Computed values

gaseous VCl3(NMe2) by PBE0-D3(BJ) → V-Cl bond length (central atom to ligand) 2.159 angstrom, V-N bond length (central atom to ligand) 1.785 angstrom, IAO partial charge of the central V atom 1.19 e, Bader charge of the central V atom 1.88 e
InP (110) surface, otherwise clean, reaction Ga(CH3)2* → GaCH3* + CH3(g) (desorption of a radical) at a surface P atom, 1.47 nm² supercell by r2SCAN+rVV10 (remark: not checked against measurements; includes a rearrangement of the surface) → desorption reaction energy 2.80 eV
Mo(NtBu)2(NMe2)2 adsorbed on bare Co(0001), molecular adsorption, coverage 0.68 nm⁻² by rev-vdW-DF2 (remark: partly dissociated, with a bond stretched by over 18%) → shortest adsorbate–surface Mo–Co distance 2.28 angstrom
gas-phase dissociative ionization e⁻ + Ta(NMe2)5 → Ta(NMe2)4⁺ + NMe2 + 2 e⁻ by PBE0-D3(BJ)//ωB97X-D3(BJ) (remark: not checked against measurements) → thermochemical threshold at 0 K 7.01 eV